Crystal, Symmetry, Functional, Average net Bader charge per Eu atom [e], Average net Bader charge per Zr atom [e], Average net Bader charge per Si atom [e], Average net Bader charge per O atom [e]
ZrEuSi3O9, P-6c2, DFT-r2SCAN, 1.71, 2.77, 3.33, -1.61